Calculated properties

r2SCAN+rVV10 predicts that NaBeP (space group #194) has a magnetic moment per atom of 0.00 μB/atom. DFT-r2SCAN predicts that gallium orthophosphate (space group #14) (remark: without LO-TO splitting) has an ω_max(Γ) of 1249 cm-1. r2SCAN+rVV10 predicts that Ta2BBr2 (space group #164) has a volume per atom of 18.8 A^3/atom. DFT-r2SCAN gives Zr2HCl4 (space group #6) an rms electron velocity at the Fermi level of 2.82 10⁵ m/s and a ratio of the largest to the intermediate plasma frequency (r2SCAN) of 1.8. r2SCAN, for the best-conducting or the mean polarisation predicts that Cu3Au-type Pt3In has a ħω_p of the lowest plasmon (most conductive polarisation or polarisation average) of 22.95 eV. DFT-r2SCAN gives sodium peroxide (space group #189) a volumetric mass density of 2.67 g cm⁻³, a formation energy ΔEcp relative to the most competing phases of -83 meV atom⁻¹ and an atomization energy per atom of 3.16 eV atom⁻¹. As measured, it has a density of 2.6 g/cm³ (hexagonal). DFT-r2SCAN predicts that Mg2B2O (space group #166) has a volumetric mass density of 3.00 g cm⁻³, a formation energy ΔEcp relative to the most competing phases of 82 meV atom⁻¹, an atomization energy per atom of 4.95 eV atom⁻¹ and an electronic density of states at the Fermi level N(EF) of 0.13 per eV per atom. DFT-r2SCAN gives PdBe2 (space group #139) a volume per atom of 10.3 A^3/atom. DFT-r2SCAN predicts that NaLiW2N2F8 (space group P1) has a volume per atom of 14.2 A^3/atom. r2SCAN+rVV10 gives Bi3SbBrCl3 (space group C2/m) a volume per atom of 31.5 A^3/atom. DFT-HSE06 predicts that HfTi2S6 (space group P21/m) has a calculated Eg^dir of 1.12 eV. r2SCAN+rVV10 gives Na4BaO3 (space group R-3m) a volume per atom of 15.5 A^3/atom.